First-principles data

- In₂BiSb in P4mm, No. 99: PBEsol density 8.189 g/cm³, mean nearest-neighbour distance 3.045 Å, Bi–neighbour distance averaged over the 4 closest atoms 3.087 Å, Sb–neighbour distance averaged over the 4 closest atoms 3.030 Å
- In₄GaSb₃Te₃ in Pmm2, No. 25: r2SCAN density 5.489 g/cm³, mean nearest-neighbour distance 2.743 Å, lattice parameter along the a axis 4.491 Å, b-axis length 13.46 Å, length of lattice vector c 6.390 Å, Ga–neighbour distance averaged over the 4 closest atoms 2.671 Å
- Cd₃InGa₈ in P4̄m2, No. 115: r2SCAN density 6.795 g/cm³, mean nearest-neighbour distance 2.770 Å, lattice parameter along the a axis 6.166 Å, length of lattice vector c 6.492 Å, In–neighbour distance averaged over the 16 closest atoms 3.382 Å, Cd–neighbour distance averaged over the 16 closest atoms 3.356 Å
- In₃P₂ in R3̄m, No. 166: r2SCAN density 6.020 g/cm³, mean nearest-neighbour distance 2.712 Å, lattice parameter along the a axis 3.923 Å, length of lattice vector c 25.24 Å, mean P-site bond distance (CN = 6) 2.737 Å
- ZrSc7As4 in I-42m: r2SCAN density 4.905 g/cm³, mean nearest-neighbour distance 2.779 Å, lattice parameter along the a axis 5.655 Å, length of lattice vector c 14.94 Å, mean As-site bond distance (CN = 9) 2.868 Å
- galena (lead sulphide), -0.5% uniaxial deformation along [110]: HSE06 density 7.490 g/cm³, mean nearest-neighbour distance 2.981 Å, shortest S–neighbor distance in the first coordination shell 2.981 Å, longest S–X distance (X = first-shell neighbor) 2.985 Å, average Poisson strain 0.152 %; vs measured: unstrained PbS (cubic, Fm-3m): density = 7.5 g/cm³
- Sr₂AuN in R3̄m, No. 166: HSE06 density 6.525 g/cm³, mean nearest-neighbour distance 2.784 Å, lattice parameter along the a axis 3.878 Å, length of lattice vector c 22.64 Å, mean Sr-site bond distance (CN = 3) 2.611 Å
- AgCu₂ in I4/mmm, No. 139: r2SCAN density 9.672 g/cm³, mean nearest-neighbour distance 2.567 Å, lattice parameter along the a axis 2.719 Å, length of lattice vector c 10.91 Å, mean Ag-site bond distance (CN = 14) 2.839 Å
- PtSn₂S₅Se in P3m1, No. 156: rVV10 density 5.492 g/cm³, mean nearest-neighbour distance 2.580 Å, lattice parameter along the a axis 3.736 Å, length of lattice vector c 16.81 Å, mean Pt-site bond distance (CN = 6) 2.505 Å
- NaNSe₃ in R3̄c, No. 167: PBEsol density 3.529 g/cm³, mean nearest-neighbour distance 2.072 Å, lattice parameter along the a axis 5.724 Å, length of lattice vector c 27.26 Å, average Se-site bond length (first coordination sphere) 1.843 Å
- Hg₅S₂Se₂Te in R3m, No. 160: r2SCAN density 7.681 g/cm³, mean nearest-neighbour distance 2.627 Å, lattice parameter along the a axis 4.351 Å, length of lattice vector c 53.51 Å, mean Hg-site bond distance (CN = 4) 2.672 Å
- AuBr in Cmme: rVV10 density 8.136 g/cm³, mean nearest-neighbour distance 2.536 Å, lattice parameter along the a axis 5.910 Å, b-axis length 6.034 Å, length of lattice vector c 6.338 Å, mean Br-site bond distance (CN = 2) 2.536 Å; vs measured: AuBr (phase not stated): density = 7.9 g/cm³
- CsGeFBr₂ in P2₁/m, No. 11: HSE06 density 3.954 g/cm³, mean nearest-neighbour distance 2.491 Å, lattice parameter along the a axis 8.420 Å, b-axis length 4.294 Å, length of lattice vector c 9.310 Å, cell angle beta (conventional cell) 106.4 °
- Fe3Ni in P63/mmc: r2SCAN (remark: not the ground state) density 7.959 g/cm³, mean nearest-neighbour distance 2.475 Å, lattice parameter along the a axis 5.022 Å, length of lattice vector c 4.321 Å, mean Ni-site bond distance (CN = 12) 2.549 Å
- SiGe in I2₁2₁2₁, No. 24: PBEsol density 3.929 g/cm³, mean nearest-neighbour distance 2.379 Å, lattice parameter along the a axis 5.543 Å, b-axis length 5.543 Å, length of lattice vector c 11.08 Å, mean Ge-site bond distance (CN = 2) 2.399 Å
- Rb₂SnZn₂Te₄ in C2/m, No. 12: HSE06 density 4.934 g/cm³, mean nearest-neighbour distance 2.949 Å, lattice parameter along the a axis 16.95 Å, b-axis length 4.502 Å, length of lattice vector c 8.717 Å, cell angle beta (conventional cell) 109.6 °
- Hf₃ZrMo₆Cr₂ in R3m, No. 160: r2SCAN density 10.52 g/cm³, mean nearest-neighbour distance 2.754 Å, lattice parameter along the a axis 5.305 Å, length of lattice vector c 25.38 Å, Hf–neighbour distance averaged over the 16 closest atoms 3.119 Å, Zr–neighbour distance averaged over the 16 closest atoms 3.124 Å
- MgHe2TiF6 in Fm-3m: r2SCAN density 2.811 g/cm³, mean nearest-neighbour distance 2.053 Å, lattice parameter along the a axis 7.713 Å, mean Mg-site bond distance (CN = 6) 1.986 Å
- RbRhF₆ in R3̄m, No. 166: r2SCAN density 3.900 g/cm³, lattice parameter along the a axis 7.717 Å, length of lattice vector c 7.489 Å, mean Rh-site bond distance (CN = 6) 1.868 Å
- YMoO₄ in C2/c, No. 15: r2SCAN density 5.660 g/cm³, mean nearest-neighbour distance 1.937 Å, lattice parameter along the a axis 6.953 Å, b-axis length 11.01 Å, length of lattice vector c 5.057 Å, cell angle beta (conventional cell) 131.0 °
- aluminium niobate in I4₁md, No. 109: r2SCAN density 4.940 g/cm³, mean nearest-neighbour distance 1.895 Å, lattice parameter along the a axis 6.463 Å, length of lattice vector c 5.918 Å, d_min(Al–any atom) 1.873 Å
- Sr3Sc2O5Se in P4/mmm: r2SCAN density 4.652 g/cm³, mean nearest-neighbour distance 2.317 Å, lattice parameter along the a axis 4.089 Å, length of lattice vector c 10.92 Å, mean Se-site bond distance (CN = 22) 3.680 Å
- L12 Pt3Ag in Pm-3m, +0.8% uniaxial strain along [001]: r2SCAN density 18.39 g/cm³, mean nearest-neighbour distance 2.797 Å, shortest Ag–neighbor distance in the first coordination shell 2.797 Å, longest Ag–X distance (X = first-shell neighbor) 2.813 Å, average Poisson strain -0.326 %
- BaSn2 in Fd-3m: r2SCAN density 6.456 g/cm³, mean nearest-neighbour distance 3.429 Å, lattice parameter along the a axis 9.170 Å, mean Sn-site bond distance (CN = 6) 3.242 Å
- barium fluorozirconate in Fm3̄m, No. 225: HSE06 density 2.905 g/cm³, mean nearest-neighbour distance 2.087 Å, lattice parameter along the a axis 9.217 Å
- Ca2GaNbO6 in I4/m: HSE06 density 4.891 g/cm³, mean nearest-neighbour distance 2.056 Å, lattice parameter along the a axis 5.424 Å, length of lattice vector c 7.820 Å, mean Ca-site bond distance (CN = 12) 2.743 Å
- ZnAl4As4S in R3m: r2SCAN density 3.763 g/cm³, mean nearest-neighbour distance 2.402 Å, lattice parameter along the a axis 3.987 Å, length of lattice vector c 48.57 Å, mean Al-site bond distance (CN = 4) 2.438 Å
- SrHfIrAl in F-43m: HSE06 density 10.60 g/cm³, mean nearest-neighbour distance 2.912 Å, lattice parameter along the a axis 6.725 Å, mean Sr-site bond distance (CN = 8) 2.912 Å
- TiMoRuPt in Pmmm: r2SCAN density 12.28 g/cm³, mean nearest-neighbour distance 2.698 Å, lattice parameter along the a axis 3.803 Å, b-axis length 3.828 Å, length of lattice vector c 4.086 Å, mean Ti-site bond distance (CN = 12) 2.763 Å
- CdAlGaSe₃Te in P1, No. 1: r2SCAN density 4.883 g/cm³, mean nearest-neighbour distance 2.476 Å, lattice parameter along the a axis 5.891 Å, b-axis length 5.980 Å, length of lattice vector c 6.849 Å, Ga–neighbour distance averaged over the 4 closest atoms 2.477 Å
- Ca₂TiSnO₆ in Fm3̄m, No. 225: HSE06 density 4.694 g/cm³, mean nearest-neighbour distance 2.101 Å, lattice parameter along the a axis 7.857 Å, Ca–neighbour distance averaged over the 12 closest atoms 2.778 Å
- LaSc₅O₉ in Cm, No. 8: HSE06 density 4.697 g/cm³, mean nearest-neighbour distance 2.093 Å, lattice parameter along the a axis 13.77 Å, b-axis length 3.261 Å, length of lattice vector c 8.161 Å, cell angle beta (conventional cell) 101.5 °